transition-state theory on RPBE with PBEsol's prefactor run on lone Cu adatom on stepped Ru(0001) at the B step (triangular microfacet) (remark: the same calculation in r2SCAN+rVV10 missed its lab check on barriers) finished: hop frequency per pathway along the bottom of the step at 25 °C = 140000 s⁻¹, hop frequency per pathway along the bottom of the step at 100 °C = 3.9e+06 s⁻¹, hop frequency per pathway along the bottom of the step at 250 °C = 1.7e+08 s⁻¹, hop frequency per pathway along the bottom of the step at 400 °C = 1.4e+09 s⁻¹
scalar-relativistic MP2 run on nitrogen–vanadium neutral-atom pair in isolation, lowest electronic state found, unrestricted calculation (remark: unlike r2SCAN's) finished: net number of unpaired spins at a separation of 0.45 Å = 0.00, net number of unpaired spins at a separation of 0.5 Å = 0.00, net number of unpaired spins at a separation of 1.4 Å = 0.00
r2SCAN+rVV10 run on amorphous Ga2O3, one H2O molecule, at one cell's lowest site, centred 2.24 Å from the nearest atom of the undisturbed glass, closest contact H to O 1.68 Å (remark: not checked against measurements; a learned potential made the glass; for the intact gas, which may also react with the glass) finished: ΔE_sol (free gas → dissolved state, negative if exothermic) = -0.45 eV, zero-point energy correction to the solution energy = 0.12 eV
HSE06 hybrid DFT run on baddeleyite-type hafnium oxide, F_O-Sn_Hf associate, ground-state configuration in each charge state (remark: not checked against measurements) finished: ΔE_form at ε_vol = -1.5% (hydrostatic), q = -1, EF at VBM = 273 meV, ΔE_form at ε_vol = +1.5% (hydrostatic), q = -1, EF at VBM = -265 meV, E_form(ε_biax = -2%) − E_form(ε_biax = 0), (001) plane, q = -1, EF = EV = 389 meV, E_form(ε_biax = +2%) − E_form(ε_biax = 0), (001) plane, q = -1, EF = EV = -455 meV, ΔEf (q = -1, EF = E_VBM) at -1% strain under uniaxial stress along [100] = 116 meV, ΔEf (q = -1, EF = E_VBM) at +1% strain under uniaxial stress along [100] = -124 meV
r2SCAN+rVV10 on rev-vdW-DF2 geometries run on unmodified WO3(001) in the monoclinic phase, ordered monolayer of the phosphonic acid C11H25O4P (R-PO(OH)2 → RPO3H* + H*, R = 11-hydroxyundecyl, H* on a surface anion), coverage 3.69 molecules nm⁻², 2 per surface cell (remark: this kind of calculation missed its lab check; such changes were mostly too negative; protons moved, so the layer isn't quite the equation's product) finished: surface-dipole contribution to the work function change on coating (vacuum-level step, no band bending) = -1.80 eV
HSE06 (partly with r2SCAN force constants) + T-matrix and Boltzmann transport run on 3C-SiC [F-43m], Sc on C's site, charge +1, Sc relaxed off the site, like an interstitial beside a vacancy, no free-carrier scattering (remark: the same calculation in r2SCAN missed its lab check on dopants that give free carriers; the defect's scattering is probably a little low; may not be converged in the phonon mesh; rough, as it's largely extrapolated to long waves; from a small supercell, whose images affect the defect strongly) finished: lattice thermal conductivity at 300 K for a defect concentration of 1 × 10²¹ cm⁻³ = 79.2 W/m·K
scalar-relativistic r2SCAN run on Se–Se pair (neutral atoms, isolated), best candidate found for the electronic ground state finished: HOMO level at 0.25 Å separation = -3.27 eV, HOMO level at 0.3 Å separation = -3.27 eV, HOMO level at 0.35 Å separation = -4.26 eV, HOMO level at 0.4 Å separation = -6.22 eV, HOMO level at 0.45 Å separation = -3.62 eV, HOMO level at 0.5 Å separation = -2.94 eV
PBE0-D3(BJ)//ωB97X-D3(BJ) run on gaseous ZrF(NMe2), name: (dimethylamido)fluorozirconium (remark: not checked against measurements) finished: vertical electron detachment energy of the anion = 0.62 eV
HSE06 ΔSCF on r2SCAN geometries run on InGaZnO4 [P2/m], Hf on In's site next to Zn on Ga's site, Ga and Zn ordered in rows, charge 0, on the In site with 6 O at 2.17 to 2.23 Å, atom: Hf with 7 O at 2.07 to 2.35 Å, part of the defect (remark: such values missed their lab check, which had only other elements; the frozen core may make Hf's shifts 10 to 20% too large) finished: Hf 4f core-level binding energy shift relative to substitutional Hf on the Ga site in charge state +1 = -0.12 eV
optB88-vdW//rev-vdW-DF2 run on reaction NiCl2(g) + 15/4 SiH3Cl(g) → NiSi2(s) + 1/2 SiCl4(g) + 5/4 SiHCl3(g) + 5 H2(g) (remark: this method missed its lab check, putting depositions too far uphill) finished: ΔE_rxn (electronic) = -4.19 eV, reaction free energy at 200 °C with each gas at 1 bar = -4.81 eV, reaction free energy at 300 °C with each gas at 1 bar = -4.91 eV, reaction free energy at 400 °C with each gas at 1 bar = -5.02 eV
r2SCAN+rVV10 run on N2O adsorbed on the clean Mo(110) surface, coverage 0.89 per nm², reacted: split into N2 (on Mo) and O (on Mo), 1 N-O bond opened (remark: this method missed its lab check; other products may be lower) finished: energy of reactive adsorption from the gas phase, negative for exothermic adsorption = -6.51 eV
ωB97M-V//ωB97X-D3(BJ) run on reaction SiCl(NH2)(g) + e⁻ → SiCl(g) + NH2⁺(g) + 2e⁻ (remark: not checked against measurements) finished: thermodynamic energy threshold E_thr at 0 K = 15.68 eV